Calculated properties

compound & space group & case & method & remark & segregation energy per Se atom from the bulk to the relaxed fracture surface (negative for an embrittler) [eV] & relaxed (W_sep − W_sep,pure)/W_sep,pure [%] \\
\hline
elemental ruthenium & P6₃/mmc & cleavage along a (0001) plane doped with Se at Ru sites, selenium sheet concentration 3.95/nm², equivalent to 1 in every 4 primitive planar cells, neutral supercell, split at an interlayer distance of 2.13 Å & PBEsol on rescaled r2SCAN geometries & the same calculation in r2SCAN missed its lab check & -2.67 & -27.9 \\